Calculated properties

Q: What does transition-state theory on optB88-vdW//r2SCAN+rVV10 give for the reaction Si-H* + MoCl5 → Si-Cl* + MoHCl4 at a full inhibitor layer of (dimethylamino)trimethylsilane (bound by SiMe3(NMe2) + H* → SiC3H9* + C2H7N; 3.4 per nm²), less one molecule per cell, on dimerized Si(100)-(2×1) slab bearing one OH per dimer along one side of the row and one H per dimer along the other (supercell area 1.18 nm², p_gas = 10 Pa) (remark: not checked against measurements; with estimated vibrations)?
A: The log10 k in s⁻¹ for the product desorption step at 400 °C is 12.8.

Task: estimate the transition-state theory on optB88-vdW//r2SCAN+rVV10 result for Mo(CO)6 adsorbed on a full inhibitor layer of benzenethiol (bound by PhSH → C6H5S* + ½ H2; 2.8 per nm²), less one molecule per cell, on clean TiN(100) surface (A = 1.78 nm² per cell) (remark: not checked against measurements; its electronic state is in doubt; with estimated vibrations).
Answer: Arrhenius E_des for intact molecular desorption at 250 °C 1.08 eV, log10 of the first-order rate constant for molecular desorption in s⁻¹ at 150 °C 6.0, log10 of the first-order rate constant for molecular desorption in s⁻¹ at 250 °C 8.5 and log10 of the first-order rate constant for molecular desorption in s⁻¹ at 350 °C 10.1